Computed values

DFT-r2SCAN run on hexagonal CaPd₂Al₃ [No. 191] finished: high-energy cut-off of the phonon spectrum = 47 meV
DFT-r2SCAN run on D022 HfGa₃ finished: high-energy cut-off of the phonon spectrum = 29 meV
PBEsol on HSE06 bands run on zincblende BeTe, conduction electrons (remark: The power factor isn't converged with the carriers' mesh of wavevectors) finished: high-energy cut-off of the phonon spectrum = 66 meV
DFT-r2SCAN run on Chevrel phase CaMo₆S₈ finished: high-energy cut-off of the phonon spectrum = 54 meV